First-principles data

In$_2$CaSe$_4$ (space group #111) was studied in DFT (PBEsol), where its shear modulus (Hill average) equals 5.39 GPa, its Young's modulus (Hill average) equals 15.12 GPa, its elastic constant C11 equals 36.01 GPa, its elastic constant C12 equals 33.07 GPa and its elastic constant C13 equals 17.92 GPa.
Within mBEEF, Ni$_3$Pt$_2$CoMn$_2$ (space group #38) is found to have a calculated band gap of 0.00 eV.
BiBa$_2$KO$_5$ (space group #71) (under biaxial strain of -1.5% in the (010) plane, other dimensions fixed) was studied in DFT-LDA, where its calculated band gap equals 1.81 eV.
Within MS0, IrCo$_7$ (space group #139) is found to have a net magnetic moment of 1.72 μB per atom.
Within r2SCAN meta-GGA, Ti$_{10}$B$_5$CSi$_4$ (space group #6) (under uniaxial strain of +1% in the [100] direction, other dimensions fixed) is found to have a mean distance to the nearest neighbour of 2.282 Å, a shortest distance from C to its first shell of neighbours of 2.107 Å and a longest distance from C to its first shell of neighbours of 2.238 Å.
BaNiO₃ (space group Pm3̄m, #221) was studied in AM05+U, where its net magnetic moment equals 0.00 μB per atom.
AcLaBa$_2$O$_4$Br$_2$ (space group #38) was studied in B3LYP, where its onset of strong absorption (10 per μm) equals 6.067 eV, its reflectance at 589 nm equals 9.735 %, its refractive index at 589 nm equals 1.907, its extinction coefficient at 589 nm equals 0.000, its refractive index at 193 nm equals 2.561 and its extinction coefficient at 193 nm equals 0.244.
K$_2$H$_4$CoTe$_2$O$_{10}$ (space group #2) was studied in N12, where its largest spin moment on one atom equals 0.825 μB.